Calculated properties

When Ni2CuAl3 (P4/mmm) is calculated with r²SCAN, the average Bader volume of Ni is 18.1 Å3, the average Bader volume of Cu is 17.3 Å3 and the average Bader volume of Al is 6.3 Å3. We ran r²SCAN+U on NaYCoWO6 (P21) and found that its average Bader volume of Na is 8.0 Å3, its average Bader volume of Y is 11.9 Å3, its average Bader volume of Co is 9.1 Å3, its average Bader volume of W is 8.6 Å3 and its average Bader volume of O is 12.9 Å3. When Y3Au2Zn3 (Cmcm) is calculated with r²SCAN, the average Bader volume of Y is 16.9 Å3, the average Bader volume of Au is 28.6 Å3 and the average Bader volume of Zn is 20.9 Å3. When KTl3Br4 (Cmmm) is calculated with r²SCAN+rVV10, the average Bader volume of K is 21.9 Å3, the average Bader volume of Tl is 33.1 Å3 and the average Bader volume of Br is 41.3 Å3.